BiMg2GaO6 in R3, holes by r²SCAN with spin–orbit coupling → Seebeck coefficient (1e+18 cm⁻³ doping, 300 K) 754 uV/K, Seebeck coefficient (1e+19 cm⁻³ doping, 300 K) 556 uV/K, Seebeck coefficient (1e+20 cm⁻³ doping, 300 K) 359 uV/K, Seebeck coefficient (1e+21 cm⁻³ doping, 300 K) 176 uV/K